Computed values

Formula & Functional & Energy relative to the starting structure [eV] \\
\hline
Si: silicon with 1 B added and 2 Si removed, structure 834f14 & DFT (r2SCAN) & -3.32 \\
HfO2: polar orthorhombic HfO2 with 1 Al, 1 La and 1 O added, and 2 Hf removed, in charge state −2, structure 04ea1b & PBEsol & -0.29 \\